Simulation summary

At the r2SCAN+rVV10 level, the etch step (*Si)2(*SiH)SnF + HF(g) + H2O(g) → (*Si)(*SiH)SnF2 + *SiH + H2O(g) (HF breaking the Sn-Si back bond, with H2O as the proton's relay; Sn in place of the reacting Si atom) on Si(100)-(2×1), with one H on each dimer atom (1.18 nm² cell) shows a change in zero-point energy from the adsorbed state to the transition state of -0.15 eV, a ZPE correction to the transition-state energy (vs. separated reactants) of 0.02 eV, a ZPVE correction to the pre-reaction co-adsorption energy of both molecules of 0.17 eV and a ZPE correction to the reaction energy (separated reactants → separated products) of 0.00 eV.